With ωB97X-D3(BJ), we obtain for gaseous AlH3(OH2)⁺ (doublet, cation of: aquatrihydridoaluminium) a largest H–Al–O bond angle of 108 degrees.

With ωB97X-D3(BJ), we obtain for gaseous AlH3(OMe2)⁺ (doublet, cation of: (dimethyl ether)trihydridoaluminium) a largest H–Al–O bond angle of 112 degrees.